First-principles data

crystal  symmetry  case  method  remark  result
HfSnSe4  C2/m  +3.6% biaxial strain in the (100) plane, other dimensions held  PET-OMat-S+D3(BJ) (machine-learned potential)  -  strain energy 25.89 meV per atom; average in-plane stress (tensile positive) 4.118 GPa
ordered Nb$_{0.5}$Ta$_{0.5}$C  P4/mmm  using the VTaC$_{2}$ cell parameters  PBE  -  average nearest-neighbor distance 2.169 Å; ⟨d⟩ from the Nb site to its 6 NNs 2.177 Å
LiMn$_{2}$S$_{4}$  Fd$\bar{3}$m  -  LDA  doubtful  density of states N(E) averaged over approximately E$_{F}$ ± 0.4 eV 0.487 states/eV per atom; electron spin polarization in an energy window around E$_{F}$ -82.99 %
Co2AlO4  Fd-3m  -  PBEsol  -  net spin moment 1.0 μB/atom
Al$_{2}$CS  P3m1  -  LDA  without LO-TO splitting  highest optical phonon frequency at Γ 742 cm⁻¹
WTiO$_{4}$  Cmmm  -  r2SCAN  doubtful: it includes the strain energy of another functional's geometry  enthalpy of formation -2.6 eV per atom
ordered W$_{0.5}$Mo$_{0.5}$Te$_{2}$  P$\bar{6}$m2  (0001) in-plane biaxial strain of +4.5%, no out-of-plane cell relaxation  GLLB-SC  -  average electron effective mass 0.66 m₀
In3P2N  Cmc21  -  PBE  doubtful: it includes the strain energy of another functional's geometry  enthalpy of formation -0.1 eV per atom
PbTiO$_{3}$  R3m  -2% [0001] uniaxial strain  MACE-MPA-0 (machine-learned potential)  -  strain energy 2.689 meV per atom; uniaxial stress σ (positive in tension) -3.319 GPa
ordered Sb$_{2}$Se$_{1.5}$Te$_{1.5}$  Pm  -3% [100] uniaxial strain  LDA  doubtful: the gap is so narrow that the bands may be crossed or inverted  calculated direct gap E$_{g}$,dir 0.447 eV
KLaHf$_{2}$O$_{6}$  Fm$\bar{3}$m  at p = 9 GPa  PBE  -  atomic volume 13 Å^3/atom
InAlAsN  Pmm2  +1.5% biaxial strain in the (001) plane  PET-OMAD-S (machine-learned potential)  doubtful: it relaxed to a cell whose proportions differ from the given one's by over 8%  strain energy 2.708 meV per atom; average in-plane stress (tensile positive) 1.548 GPa